First-principles data

Formula	Symmetry	Case	Theory	Remark	Result
BaMgF4	Cmcm	electrons	r²SCAN with spin–orbit coupling	-	Seebeck coefficient at 600 K (doping 1e+18 per cm³) -498 μV/K; Seebeck coefficient at 600 K (doping 1e+19 per cm³) -302 μV/K; Seebeck coefficient at 600 K (doping 1e+20 per cm³) -127 μV/K
SmBi	Fm-3m	holes	HSE06 hybrid DFT	-	Seebeck coefficient at 600 K (doping 1e+18 per cm³) -8 μV/K; Seebeck coefficient at 600 K (doping 1e+19 per cm³) -8 μV/K; Seebeck coefficient at 600 K (doping 1e+20 per cm³) -7 μV/K; Seebeck coefficient at 600 K (doping 1e+21 per cm³) 9 μV/K
monoclinic Li<sub>2</sub>TiO<sub>3</sub>	-	hole carriers	r²SCAN with spin–orbit coupling	-	Seebeck coefficient at 600 K (doping 1e+18 per cm³) 796 μV/K; Seebeck coefficient at 600 K (doping 1e+19 per cm³) 598 μV/K; Seebeck coefficient at 600 K (doping 1e+20 per cm³) 401 μV/K; Seebeck coefficient at 600 K (doping 1e+21 per cm³) 210 μV/K
ThAl<sub>4</sub>C<sub>4</sub>	I4/m	hole carriers	r²SCAN with spin–orbit coupling	The undoped crystal's own electrons and holes change the coefficient by 10 μV/K or more up to 10¹⁹ per cm³ at 300 K, up to 10²⁰ at 600 K and up to 10²⁰ at 900 K, and the second set's often at heavier doping and lower temperature too. Those values, of which some even have their sign reversed, hang on the gap, and on giving electrons and holes the same relaxation time. r2SCAN usually makes a gap too narrow. HSE06 gives these bands a gap of 0.35 eV	Seebeck coefficient at 600 K (doping 1e+18 per cm³) -86 μV/K; Seebeck coefficient at 600 K (doping 1e+19 per cm³) -49 μV/K; Seebeck coefficient at 600 K (doping 1e+20 per cm³) 184 μV/K; Seebeck coefficient at 600 K (doping 1e+21 per cm³) 122 μV/K
HgGa<sub>2</sub>Se<sub>2</sub>	R-3m	hole carriers	HSE06 with spin–orbit coupling	-	Seebeck coefficient at 600 K (doping 1e+18 per cm³) 562 μV/K; Seebeck coefficient at 600 K (doping 1e+19 per cm³) 365 μV/K; Seebeck coefficient at 600 K (doping 1e+20 per cm³) 182 μV/K; Seebeck coefficient at 600 K (doping 1e+21 per cm³) 90 μV/K
In2Te5	I4/m	electrons	r²SCAN with spin–orbit coupling	The undoped crystal's own electrons and holes change the coefficient by 10 μV/K or more up to 10¹⁸ per cm³ at 900 K, and the second set's often at heavier doping and lower temperature too. Those values hang on the gap, and on giving electrons and holes the same relaxation time. r2SCAN usually makes a gap too narrow. HSE06 gives these bands a gap of 1.45 eV	Seebeck coefficient at 600 K (doping 1e+18 per cm³) -608 μV/K; Seebeck coefficient at 600 K (doping 1e+19 per cm³) -412 μV/K; Seebeck coefficient at 600 K (doping 1e+20 per cm³) -229 μV/K; Seebeck coefficient at 600 K (doping 1e+21 per cm³) -88 μV/K
RhSbSe	P2<sub>1</sub>3	hole carriers	HSE06 with spin–orbit coupling	-	Seebeck coefficient at 600 K (doping 1e+18 per cm³) 642 μV/K; Seebeck coefficient at 600 K (doping 1e+19 per cm³) 445 μV/K; Seebeck coefficient at 600 K (doping 1e+20 per cm³) 256 μV/K; Seebeck coefficient at 600 K (doping 1e+21 per cm³) 100 μV/K
WTeO<sub>6</sub>	R-3	hole carriers	r²SCAN with spin–orbit coupling	-	Seebeck coefficient at 600 K (doping 1e+18 per cm³) 809 μV/K; Seebeck coefficient at 600 K (doping 1e+19 per cm³) 611 μV/K; Seebeck coefficient at 600 K (doping 1e+20 per cm³) 412 μV/K; Seebeck coefficient at 600 K (doping 1e+21 per cm³) 217 μV/K